InGaP2 (1 0 0) surface (Pmn21), 6.0 Å slab by HSE06@PBE => electron affinity (EA) 4.17 eV
Sr2TiO4 (Immm), neutral O vacancy (site 3 of 3), under -0.75% of biaxial strain in the (100) plane, 35-atom cell by PBEsol (remark: doubtful: the moment doesn't fit the electron count, so bands are partly filled on this k-mesh) => total spin magnetic moment of the cell 1.111 Bohr magnetons, maximum local spin moment 0.087 Bohr magnetons
SnMoS4 (P-6m2), neutral S antisite on the Sn site (S_Sn), 24-atom supercell at +2.4% (0001) epitaxial strain by rev-vdW-DF2 => mean outward relaxation of the nearest neighbours around the defect -0.047 Å, maximum atomic displacement in the host lattice 0.051 Å
GeSn2Si3N8 (Pm) by r2SCAN => G_Hill 70.73 GPa, Young's modulus (Voigt–Reuss–Hill average) 188.2 GPa, maximum zone-centre vibrational frequency of the computational cell 1014 cm⁻¹, Hill-averaged Poisson ratio 0.331, Vickers hardness HV from an empirical formula 10.68 GPa, longitudinal sound speed in the polycrystalline material 7.653 km s⁻¹
TiIrO4 (Cmmm) by r2SCAN+D3(BJ)-ATM => density of states N(E) averaged over approximately EF ± 0.2 eV 0.370 states/eV per atom
beta-Si3N4 (0001) surface, 5.8 Å slab by revPBE+D3(BJ) (remark: doubtful: it includes the strain energy of another functional's geometry) => surface formation energy 3.11 J/m² [experiment: Si3N4 (phase not stated): mean surface energy = 1.8 J/m² (clean powder)]
PtPd2 (0 0 1) surface (I4/mmm), 5.9 Å slab by PBEsol => work function φ 5.16 eV
cubic BAs by r2SCAN+D3(BJ) => bulk modulus 146 GPa [experiment: bulk modulus = 148 GPa (cubic)]
SrSi (1 0 0) surface (Cmcm), 9.4 Å slab by PBE => density of states N(E) averaged over approximately EF ± 0.2 eV 0.647 states/eV per atom
SnGe2O6 (C2), Ag substituting for Sn, 1 in 4 by RPBE => calculated width of the largest electronic gap close to EF 1.519 eV, calculated energy of the lowest unoccupied state relative to the highest occupied state 0.542 eV
WMo2Si6 (0 0 1) surface (C222), 6.6 Å slab by r2SCAN => calculated bandgap 0.00 eV
PbBrI (R3m), atomically thin sheet, number of layers: 2 by r2SCAN (remark: doubtful) => ionization potential (IP) 7.08 eV
quartz-type GeO2 (0001) surface, 9.5 Å slab by PBE+D3(BJ) => electron affinity (EA) 4.82 eV
L12 LaTl3 (Pm-3m), Cd-for-Tl substitution (Cd_Tl), substitution level 1/24 by r2SCAN (remark: doubtful) => density of states N(E) averaged over approximately EF ± 0.4 eV 0.425 states/eV per atom
zinc-blende HgSe by PET-OMat-S (machine-learned potential) => longitudinal sound speed in the polycrystalline material 2.801 km s⁻¹, transverse acoustic velocity vT in polycrystalline form 1.399 km s⁻¹, Debye temperature from elastic constants 149.1 K [experiment: Debye temperature = 153 K (sphalerite, 0 K)]
CrTiHfN3 (I4mm) by PET-OMat-S (machine-learned potential) => bulk modulus 240 GPa
MgO (R-3m), neutral O interstitial (O_i), in-plane strain: -2.4% biaxial, plane: (111), cell size: 32 atoms, μ_Mg at the Mg-rich limit by LDA (remark: doubtful: it includes the strain energy of another functional's geometry) => defect formation enthalpy ΔHf 8.03 eV
D03 Fe3Ga (1 1 0) surface, 4.0 Å slab by PBEsol => density of states N(E) averaged over approximately EF ± 0.2 eV 1.041 states/eV per atom, spin polarisation in the vicinity of the Fermi level -54.41 %, maximum local spin moment 2.615 Bohr magnetons
Li2CuMoWO8 (P1), neutral Li vacancy (site 1 of 2), 26-atom cell by HSE03 (remark: doubtful) => calculated width of the largest electronic gap close to EF 1.598 eV
Ge3Si3N8 (R3), neutral N vacancy (next to 2 Ge and 1 Si), 28-atom cell by PBE => mean outward relaxation of the nearest neighbours around the defect -0.092 Å, maximum atomic displacement in the host lattice 0.276 Å
RuAl2 (1 0 0) surface (I4/mmm), 6.2 Å slab by PBE => work function φ 4.26 eV
3C-SiC (F-43m), (110) surface, 4.7 Å film, hydrogen-capped by RPBE+D3 => calculated bandgap 2.78 eV [experiment: bulk SiC (3C, F-43m): band gap = 2.3 eV (indirect)]
Al4BSb2As3 (Imm2) by PBEsol => formation energy from the elements -0.09 eV/atom
InAs, (110) film, about 9 Å thick, with P for the outermost As by PBEsol => electron affinity (EA) 4.23 eV